BaLaNi2As2 in P-3m1, Pb substituting for As, 1 in 8; OFR2; electronic DOS in a window of about ±0.4 eV centered on the Fermi energy: 0.735 states/eV per atom
monoclinic SnSi2Ge3 in P2_1, neutral Ge vacancy (VGe) (next to 3 Si and 1 Sn), supercell size: 24 atoms, reference: pure elements; PET-OMat-S (machine-learned potential); E_form: 1.83 eV
orthorhombic MgHg4SeTe4(100) surface in Imm2, film thickness 4.6 Å; AM05; surface energy: 0.17 J/m2
tetragonal TiNb2Ru3 in P4/mmm; HSE06 (remark: doubtful: it includes the strain energy of another functional's geometry); formation enthalpy: -0.55 eV atom⁻¹